Computed values

amorphous In-Zn oxide (In:Zn = 1:1), O atom (bonded to 4 In; 3.28 Å from the defect) at interstitial H (charge -1; as H on metal; nearest metals In at 1.8 Å, Zn at 2.6 Å, In at 3.1 Å, Zn at 3.1 Å and Zn at 3.1 Å)
functional: r2SCAN
remark: not checked against measurements; a learned potential made the glass; usually not the lowest form at this charge; without the cell's charged background, about 0.2 eV higher per unit of positive charge; with the core hole its sign may differ
initial-state O 1s binding-energy shift (relative to its element's mean in the defect-free film): -0.09 eV
initial-state O 1s binding-energy shift (relative to the same atom without the defect): -0.22 eV

monoclinic hafnium(IV) oxide, pair made of an interstitial H atom and W incorporated on the Hf sublattice (H_i–W_Hf), charge 0, spin 1/2, about C1 symmetry, nucleus: W with 1 H at 1.64 Å and 7 O at 2.01 to 2.23 Å, part of the defect and with the most spin
functional: r2SCAN on HSE06 geometries
remark: transition-metal guests' couplings missed their lab check; the orbital term is left out, and may be large; the isotropic part lacks core polarization; in a test radical the isotropic part was over 25% off the all-electron value
axial ¹⁸³W hyperfine coupling b (A∥ = a + 2b): -28.5 MHz

wurtzite ZnO with Na on 8.33% of the cation sites and Sc on 8.33% of the cation sites, stress-free, one quasi-random Zn40Na4Sc4O48 cell
functional: r2SCAN+rVV10
density: 5.226 g/cm³
effective polar phonon frequency (perpendicular to c): 399 cm-1
effective polar phonon frequency (along c): 352 cm-1

[MoO4]2- + C7H6O3 = [MoO3(C7H4O3)(H2O)]2- (aqueous), ligand, in any protonation state: salicylate
functional: r2SCAN-D4/SMD//B3LYP-D4 with 12 explicit outer waters
remark: not checked against measurements, and ωB97M-V/SMD's mean absolute error on binding constants is 2.5 log units
log10 of the equilibrium constant at 25 °C: 2.0

zinc-blende GaP (F-43m), Mg on Ga's site next to a vacancy of Ga, in its lowest form at each charge
functional: HSE06
remark: not checked against measurements
lowest principal value of the elastic dipole (positive if it expands the crystal) (charge -2, Fermi level at the valence band top): -23.0 eV
middle principal value of the elastic dipole (positive if it expands the crystal) (charge -2, Fermi level at the valence band top): -0.5 eV
highest principal value of the elastic dipole (positive if it expands the crystal) (charge -2, Fermi level at the valence band top): 0.5 eV

bare GaN(10-10), ordered monolayer of the thiol C2H6S (R-SH → RS* + H*, R = ethyl, H* on a surface anion), 2.43 molecules per nm², 2 per cell
functional: optB88-vdW on rev-vdW-DF2 geometries
remark: this kind of calculation missed its lab check; such changes were mostly too negative
change in work function on coating (the step in the vacuum level, with no band bending): -0.75 eV

V_O defect in the vicinity of the interface between HfO2 and the In-terminated (001) surface of InP, 1.2 Å into the amorphous HfO2 from interface 1, the upper cation-terminated (001) face of InP against HfO2, at a site bonded to 2 Hf + 1 In
functional: HSE06
remark: one site in one model; a metastable level; this method missed its lab check; includes rebonding
vertical level above valence band of InP (charge +1 to 0): 1.78 eV
relaxation energy after the vertical transition (charge +1 to 0): 0.77 eV
vertical level above valence band of InP (charge 0 to +1): -0.11 eV
relaxation energy after the vertical transition (charge 0 to +1): 1.11 eV
mass-weighted displacement ΔQ between the charge states (+1/0): 21.2 amu^½ Å

hexagonal La2O3(0001) dosed from the pristine state to 5.8 adsorbed HBr per nm², surface unit cell of 1.20 nm²
functional: r2SCAN+rVV10
remark: a rebuilt layer, which a real surface needn't reach; from a provisional projection
mean H-O ICOHP (added H bonded to 1 O): -9.37 eV
mean H-O bond order ICOBI (added H bonded to 1 O): 0.74